DFT results

* Si, substitutional Zn, 1×10^20 uncharged defects per cm³, each with 2 unpaired electrons: HSE06 (partly with r2SCAN force constants) + T-matrix and Boltzmann transport (remark: the same calculation in r2SCAN missed its lab check; leaves out scattering by the defect's spin or reorientation; rough, as its electronic state depends on the k-points) average phonon-defect scattering rate at 1 THz due to the mass difference only 0.049 ns⁻¹, average phonon-defect scattering rate at 1.5 THz due to the mass difference only 0.29 ns⁻¹, average phonon-defect scattering rate at 2 THz due to the mass difference only 1.2 ns⁻¹, average phonon-defect scattering rate at 3 THz due to the mass difference only 20 ns⁻¹, average phonon-defect scattering rate at 4 THz due to the mass difference only 67 ns⁻¹, average phonon-defect scattering rate at 6 THz due to the mass difference only 33 ns⁻¹
* GaAs, Ti on the Ga site, defect charge +1, concentration 1e20 cm⁻³, carrier-phonon scattering not included: HSE06 (partly with r2SCAN force constants) + T-matrix and Boltzmann transport (remark: the same calculation in r2SCAN missed its lab check on dopants that give free carriers; from a small supercell, whose images affect the defect strongly) average phonon-defect scattering rate at 0.5 THz due to the mass difference only 0.0010 ns⁻¹, average phonon-defect scattering rate at 1 THz due to the mass difference only 0.019 ns⁻¹, average phonon-defect scattering rate at 1.5 THz due to the mass difference only 0.13 ns⁻¹, average phonon-defect scattering rate at 2 THz due to the mass difference only 0.94 ns⁻¹, average phonon-defect scattering rate at 3 THz due to the mass difference only 5.6 ns⁻¹, average phonon-defect scattering rate at 4 THz due to the mass difference only 0.87 ns⁻¹
* 4H-SiC, Ag on the C site, 4H phase, 1×10²⁰ cm⁻³ defects on C h sites, charge state +3, without free-carrier scattering: HSE06 (partly with r2SCAN force constants) + T-matrix and Boltzmann transport (remark: the same calculation in r2SCAN missed its lab check on dopants that give free carriers; from a small supercell, whose images affect the defect strongly) average phonon-defect scattering rate at 2 THz due to the mass difference only 1.1 ns⁻¹, average phonon-defect scattering rate at 3 THz due to the mass difference only 7.9 ns⁻¹, average phonon-defect scattering rate at 4 THz due to the mass difference only 50 ns⁻¹, average phonon-defect scattering rate at 6 THz due to the mass difference only 350 ns⁻¹, average phonon-defect scattering rate at 8 THz due to the mass difference only 84 ns⁻¹, average phonon-defect scattering rate at 12 THz due to the mass difference only 73 ns⁻¹
* wurtzite InN [P63mc], O on N's site, charge +1, no free-carrier scattering, 1e20 defects/cm³: PBEsol (partly with r2SCAN force constants) + T-matrix and Boltzmann transport (remark: the same calculation in r2SCAN missed its lab check on dopants that give free carriers; the host's gap nearly or wholly closes in this functional) average phonon-defect scattering rate at 0.5 THz due to the mass difference only 6.4e-06 ns⁻¹, average phonon-defect scattering rate at 1 THz due to the mass difference only 9.9e-05 ns⁻¹, average phonon-defect scattering rate at 1.5 THz due to the mass difference only 0.00050 ns⁻¹, average phonon-defect scattering rate at 2 THz due to the mass difference only 0.0017 ns⁻¹, average phonon-defect scattering rate at 3 THz due to the mass difference only 0.0093 ns⁻¹, average phonon-defect scattering rate at 4 THz due to the mass difference only 0.0063 ns⁻¹
* zinc-blende InAs [F-43m], Y on In's site, neutral, 1e20 defects/cm³: HSE06 (partly with r2SCAN force constants) + T-matrix and Boltzmann transport (remark: the same calculation in r2SCAN missed its lab check) average phonon-defect scattering rate at 0.5 THz due to the mass difference only 0.0029 ns⁻¹, average phonon-defect scattering rate at 1 THz due to the mass difference only 0.071 ns⁻¹, average phonon-defect scattering rate at 1.5 THz due to the mass difference only 1.1 ns⁻¹, average phonon-defect scattering rate at 2 THz due to the mass difference only 4.0 ns⁻¹
* cubic BN, Ga on the B site, neutral charge state, defect density 1×10²⁰ cm⁻³: HSE06 (partly with r2SCAN force constants) + T-matrix and Boltzmann transport (remark: the same calculation in r2SCAN missed its lab check) average phonon-defect scattering rate at 3 THz due to the mass difference only 0.59 ns⁻¹, average phonon-defect scattering rate at 4 THz due to the mass difference only 2.3 ns⁻¹, average phonon-defect scattering rate at 6 THz due to the mass difference only 26 ns⁻¹, average phonon-defect scattering rate at 8 THz due to the mass difference only 340 ns⁻¹, average phonon-defect scattering rate at 12 THz due to the mass difference only 120 ns⁻¹, average phonon-defect scattering rate at 16 THz due to the mass difference only 66 ns⁻¹
* beta-Ga2O3 [C2/m], Ta on Ga's site, octahedral Ga site, charge +2, no free-carrier scattering, 1e20 defects/cm³: HSE06 (partly with r2SCAN force constants) + T-matrix and Boltzmann transport (remark: the same calculation in r2SCAN missed its lab check on dopants that give free carriers) average phonon-defect scattering rate at 1.5 THz due to the mass difference only 1.6 ns⁻¹, average phonon-defect scattering rate at 2 THz due to the mass difference only 9.2 ns⁻¹, average phonon-defect scattering rate at 3 THz due to the mass difference only 86 ns⁻¹, average phonon-defect scattering rate at 4 THz due to the mass difference only 55 ns⁻¹, average phonon-defect scattering rate at 6 THz due to the mass difference only 27 ns⁻¹
* cubic diamond (C), substitutional Si, neutral charge state, defect density 1×10²⁰ cm⁻³: HSE06 (partly with r2SCAN force constants) + T-matrix and Boltzmann transport (remark: the same calculation in r2SCAN missed its lab check) average phonon-defect scattering rate at 4 THz due to the mass difference only 0.078 ns⁻¹, average phonon-defect scattering rate at 6 THz due to the mass difference only 0.46 ns⁻¹, average phonon-defect scattering rate at 8 THz due to the mass difference only 1.8 ns⁻¹, average phonon-defect scattering rate at 12 THz due to the mass difference only 20 ns⁻¹, average phonon-defect scattering rate at 16 THz due to the mass difference only 100 ns⁻¹, average phonon-defect scattering rate at 24 THz due to the mass difference only 57 ns⁻¹
* AlN, S on the N site, defect charge +1, concentration 1e20 cm⁻³, carrier-phonon scattering not included: HSE06 (partly with r2SCAN force constants) + T-matrix and Boltzmann transport (remark: the same calculation in r2SCAN missed its lab check on dopants that give free carriers) average phonon-defect scattering rate at 2 THz due to the mass difference only 0.053 ns⁻¹, average phonon-defect scattering rate at 3 THz due to the mass difference only 0.29 ns⁻¹, average phonon-defect scattering rate at 4 THz due to the mass difference only 1.0 ns⁻¹, average phonon-defect scattering rate at 6 THz due to the mass difference only 8.4 ns⁻¹, average phonon-defect scattering rate at 8 THz due to the mass difference only 22 ns⁻¹, average phonon-defect scattering rate at 12 THz due to the mass difference only 14 ns⁻¹
* zinc-blende GeSi, Nb on the Si site, ordered approximant, q = -1 defect with 2 unpaired e⁻, 1E20 defects/cc, free-carrier scattering not included: HSE06 (partly with r2SCAN force constants) + T-matrix and Boltzmann transport (remark: the same calculation in r2SCAN missed its lab check on dopants that give free carriers; leaves out scattering by the defect's spin or reorientation; from a small supercell, whose images affect the defect strongly; the real, disordered material conducts heat much less well) average phonon-defect scattering rate at 0.5 THz due to the mass difference only 0.0077 ns⁻¹, average phonon-defect scattering rate at 1 THz due to the mass difference only 0.14 ns⁻¹, average phonon-defect scattering rate at 1.5 THz due to the mass difference only 1.0 ns⁻¹, average phonon-defect scattering rate at 2 THz due to the mass difference only 6.2 ns⁻¹, average phonon-defect scattering rate at 3 THz due to the mass difference only 39 ns⁻¹, average phonon-defect scattering rate at 4 THz due to the mass difference only 18 ns⁻¹
* ZnO, La on the Zn site, defect charge +1, concentration 1e20 cm⁻³, carrier-phonon scattering not included: HSE06 (partly with r2SCAN force constants) + T-matrix and Boltzmann transport (remark: the same calculation in r2SCAN missed its lab check on dopants that give free carriers) average phonon-defect scattering rate at 1.5 THz due to the mass difference only 1.7 ns⁻¹, average phonon-defect scattering rate at 2 THz due to the mass difference only 9.6 ns⁻¹, average phonon-defect scattering rate at 3 THz due to the mass difference only 36 ns⁻¹, average phonon-defect scattering rate at 4 THz due to the mass difference only 24 ns⁻¹
* AlAs, P on the Al site, neutral charge state, defect density 1×10²⁰ cm⁻³: r2SCAN + T-matrix and Boltzmann transport (remark: this method missed its lab check) average phonon-defect scattering rate at 0.5 THz due to the mass difference only 4.4e-05 ns⁻¹, average phonon-defect scattering rate at 1 THz due to the mass difference only 0.00080 ns⁻¹, average phonon-defect scattering rate at 1.5 THz due to the mass difference only 0.0050 ns⁻¹, average phonon-defect scattering rate at 2 THz due to the mass difference only 0.023 ns⁻¹, average phonon-defect scattering rate at 3 THz due to the mass difference only 0.24 ns⁻¹, average phonon-defect scattering rate at 4 THz due to the mass difference only 0.21 ns⁻¹
* β-Si3N4 [P63/m], Zn on Si's site, charge -2, no free-carrier scattering, 1e20 defects/cm³: PBEsol (partly with r2SCAN force constants) + T-matrix and Boltzmann transport (remark: the same calculation in r2SCAN missed its lab check on dopants that give free carriers; this method makes the pure crystal's conductivity far too high) average phonon-defect scattering rate at 2 THz due to the mass difference only 0.31 ns⁻¹, average phonon-defect scattering rate at 3 THz due to the mass difference only 2.2 ns⁻¹, average phonon-defect scattering rate at 4 THz due to the mass difference only 6.6 ns⁻¹, average phonon-defect scattering rate at 6 THz due to the mass difference only 61 ns⁻¹, average phonon-defect scattering rate at 8 THz due to the mass difference only 54 ns⁻¹, average phonon-defect scattering rate at 12 THz due to the mass difference only 43 ns⁻¹
* diamond-cubic Ge [Fd-3m], Se on Ge's site, charge +1, 1 unpaired electron, no free-carrier scattering, 1e20 defects/cm³: r2SCAN + T-matrix and Boltzmann transport (remark: this method missed its lab check on dopants that give free carriers; leaves out scattering by the defect's spin or reorientation; sensitive to a small gap between the defect's levels) average phonon-defect scattering rate at 0.5 THz due to the mass difference only 8.4e-05 ns⁻¹, average phonon-defect scattering rate at 1 THz due to the mass difference only 0.0015 ns⁻¹, average phonon-defect scattering rate at 1.5 THz due to the mass difference only 0.011 ns⁻¹, average phonon-defect scattering rate at 2 THz due to the mass difference only 0.097 ns⁻¹, average phonon-defect scattering rate at 3 THz due to the mass difference only 0.25 ns⁻¹, average phonon-defect scattering rate at 4 THz due to the mass difference only 0.10 ns⁻¹
* cubic BAs, Si on the As site, defect charge -1, concentration 1e20 cm⁻³, carrier-phonon scattering not included: r2SCAN + T-matrix and Boltzmann transport (remark: this method missed its lab check on dopants that give free carriers) average phonon-defect scattering rate at 1.5 THz due to the mass difference only 0.083 ns⁻¹, average phonon-defect scattering rate at 2 THz due to the mass difference only 0.26 ns⁻¹, average phonon-defect scattering rate at 3 THz due to the mass difference only 1.3 ns⁻¹, average phonon-defect scattering rate at 4 THz due to the mass difference only 4.9 ns⁻¹, average phonon-defect scattering rate at 6 THz due to the mass difference only 33 ns⁻¹, average phonon-defect scattering rate at 8 THz due to the mass difference only 53 ns⁻¹
* bixbyite In2O3 [Ia-3], Cr on In's site, C2-symmetric In site, charge +1, 2 unpaired electrons, no free-carrier scattering, 1e20 defects/cm³: HSE06 (partly with r2SCAN force constants) + T-matrix and Boltzmann transport (remark: the same calculation in r2SCAN missed its lab check on dopants that give free carriers; leaves out scattering by the defect's spin or reorientation) average phonon-defect scattering rate at 0.5 THz due to the mass difference only 0.0043 ns⁻¹, average phonon-defect scattering rate at 1 THz due to the mass difference only 0.066 ns⁻¹, average phonon-defect scattering rate at 1.5 THz due to the mass difference only 0.33 ns⁻¹, average phonon-defect scattering rate at 2 THz due to the mass difference only 1.0 ns⁻¹, average phonon-defect scattering rate at 3 THz due to the mass difference only 5.8 ns⁻¹, average phonon-defect scattering rate at 4 THz due to the mass difference only 23 ns⁻¹
* ZnInGaO4 [R3m], Zr on Ga's site, ordered model, charge +1, no free-carrier scattering, 1e20 defects/cm³: PBEsol (partly with r2SCAN force constants) + T-matrix and Boltzmann transport (remark: the same calculation in r2SCAN missed its lab check on dopants that give free carriers; the real, disordered material conducts heat much less well) average phonon-defect scattering rate at 0.5 THz due to the mass difference only 0.00059 ns⁻¹, average phonon-defect scattering rate at 1 THz due to the mass difference only 0.0095 ns⁻¹, average phonon-defect scattering rate at 1.5 THz due to the mass difference only 0.053 ns⁻¹, average phonon-defect scattering rate at 2 THz due to the mass difference only 0.17 ns⁻¹, average phonon-defect scattering rate at 3 THz due to the mass difference only 0.45 ns⁻¹, average phonon-defect scattering rate at 4 THz due to the mass difference only 4.6 ns⁻¹
* zinc-blende AlP, F on the P site, zero net charge, vacancy-interstitial-type complex with fluorine off-center, concentration 1x10^20 cm^-3: PBEsol (partly with r2SCAN force constants) + T-matrix and Boltzmann transport (remark: the same calculation in r2SCAN missed its lab check) average phonon-defect scattering rate at 1 THz due to the mass difference only 0.0081 ns⁻¹, average phonon-defect scattering rate at 1.5 THz due to the mass difference only 0.044 ns⁻¹, average phonon-defect scattering rate at 2 THz due to the mass difference only 0.16 ns⁻¹, average phonon-defect scattering rate at 3 THz due to the mass difference only 1.4 ns⁻¹, average phonon-defect scattering rate at 4 THz due to the mass difference only 6.5 ns⁻¹, average phonon-defect scattering rate at 6 THz due to the mass difference only 12 ns⁻¹
* GaP, In on the Ga site, neutral charge state, defect density 1×10²⁰ cm⁻³: r2SCAN + T-matrix and Boltzmann transport (remark: this method missed its lab check) average phonon-defect scattering rate at 0.5 THz due to the mass difference only 0.0039 ns⁻¹, average phonon-defect scattering rate at 1 THz due to the mass difference only 0.078 ns⁻¹, average phonon-defect scattering rate at 1.5 THz due to the mass difference only 0.59 ns⁻¹, average phonon-defect scattering rate at 2 THz due to the mass difference only 4.2 ns⁻¹, average phonon-defect scattering rate at 3 THz due to the mass difference only 30 ns⁻¹
* monoclinic HfO<sub>2</sub> [No. 14], Ca on the Hf site, defect charge -2, concentration 1e20 cm⁻³, carrier-phonon scattering not included: PBEsol (partly with r2SCAN force constants) + T-matrix and Boltzmann transport (remark: the same calculation in r2SCAN missed its lab check on dopants that give free carriers; the host's anharmonic force constants fit less well than usual) average phonon-defect scattering rate at 1.5 THz due to the mass difference only 0.65 ns⁻¹, average phonon-defect scattering rate at 2 THz due to the mass difference only 2.0 ns⁻¹, average phonon-defect scattering rate at 3 THz due to the mass difference only 11 ns⁻¹, average phonon-defect scattering rate at 4 THz due to the mass difference only 36 ns⁻¹, average phonon-defect scattering rate at 6 THz due to the mass difference only 50 ns⁻¹, average phonon-defect scattering rate at 8 THz due to the mass difference only 25 ns⁻¹
* sapphire (Al<sub>2</sub>O<sub>3</sub>), Co on the Al site, neutral charge state, defect density 1×10²⁰ cm⁻³: HSE06 (partly with r2SCAN force constants) + T-matrix and Boltzmann transport (remark: the same calculation in r2SCAN missed its lab check) average phonon-defect scattering rate at 2 THz due to the mass difference only 0.12 ns⁻¹, average phonon-defect scattering rate at 3 THz due to the mass difference only 0.73 ns⁻¹, average phonon-defect scattering rate at 4 THz due to the mass difference only 3.3 ns⁻¹, average phonon-defect scattering rate at 6 THz due to the mass difference only 58 ns⁻¹, average phonon-defect scattering rate at 8 THz due to the mass difference only 76 ns⁻¹, average phonon-defect scattering rate at 12 THz due to the mass difference only 34 ns⁻¹
* cubic BP, C on the P site, defect charge -1, concentration 1e20 cm⁻³, carrier-phonon scattering not included: PBEsol (partly with r2SCAN force constants) + T-matrix and Boltzmann transport (remark: the same calculation in r2SCAN missed its lab check on dopants that give free carriers; from a small supercell, whose images affect the defect strongly) average phonon-defect scattering rate at 1.5 THz due to the mass difference only 0.014 ns⁻¹, average phonon-defect scattering rate at 2 THz due to the mass difference only 0.044 ns⁻¹, average phonon-defect scattering rate at 3 THz due to the mass difference only 0.22 ns⁻¹, average phonon-defect scattering rate at 4 THz due to the mass difference only 0.72 ns⁻¹, average phonon-defect scattering rate at 6 THz due to the mass difference only 4.4 ns⁻¹, average phonon-defect scattering rate at 8 THz due to the mass difference only 18 ns⁻¹
* MgO, N on the O site, charge-neutral paramagnetic centers with 1 unpaired electron, N<sub>def</sub> = 1×10^20 cm^-3: PBEsol (partly with r2SCAN force constants) + T-matrix and Boltzmann transport (remark: the same calculation in r2SCAN missed its lab check; leaves out scattering by the defect's spin or reorientation; the change in the bonds probably reaches beyond the atoms calculated; sensitive to a small gap between the defect's levels) average phonon-defect scattering rate at 2 THz due to the mass difference only 0.00060 ns⁻¹, average phonon-defect scattering rate at 3 THz due to the mass difference only 0.0029 ns⁻¹, average phonon-defect scattering rate at 4 THz due to the mass difference only 0.0087 ns⁻¹, average phonon-defect scattering rate at 6 THz due to the mass difference only 0.037 ns⁻¹, average phonon-defect scattering rate at 8 THz due to the mass difference only 0.057 ns⁻¹, average phonon-defect scattering rate at 12 THz due to the mass difference only 3.9 ns⁻¹
* GaN, Ag on the Ga site, defect charge -2, concentration 1e20 cm⁻³, carrier-phonon scattering not included: PBEsol (partly with r2SCAN force constants) + T-matrix and Boltzmann transport (remark: the same calculation in r2SCAN missed its lab check on dopants that give free carriers) average phonon-defect scattering rate at 1 THz due to the mass difference only 0.015 ns⁻¹, average phonon-defect scattering rate at 1.5 THz due to the mass difference only 0.086 ns⁻¹, average phonon-defect scattering rate at 2 THz due to the mass difference only 0.32 ns⁻¹, average phonon-defect scattering rate at 3 THz due to the mass difference only 2.9 ns⁻¹, average phonon-defect scattering rate at 4 THz due to the mass difference only 24 ns⁻¹, average phonon-defect scattering rate at 6 THz due to the mass difference only 15 ns⁻¹